Calculated properties

1. Mg6IrAg3 (P21/m), Mössbauer signal from 193Ir nuclei: r2SCAN nuclear quadrupole splitting of Ir -0.41 mm/s, V_zz at the Ir nucleus -2.34 ×10²¹ V/m², EFG asymmetry parameter η at the Ir site 0.92
2. Ti6AuSb2 (P-62m), Mössbauer signal from 197Au nuclei: r2SCAN nuclear quadrupole splitting of Au 1.67 mm/s, V_zz at the Au nucleus 15.7 ×10²¹ V/m², EFG asymmetry parameter η at the Au site 0.00
3. Y6IrSe3S2 (C2/m), 193Ir Mössbauer spectrum: r2SCAN nuclear quadrupole splitting of Ir -4.63 mm/s, V_zz at the Ir nucleus -29.6 ×10²¹ V/m², EFG asymmetry parameter η at the Ir site 0.30
4. RhIr2Si2 (P-3m1), Mössbauer signal from 193Ir nuclei: r2SCAN nuclear quadrupole splitting of Ir 0.43 mm/s, V_zz at the Ir nucleus 2.80 ×10²¹ V/m², EFG asymmetry parameter η at the Ir site 0.00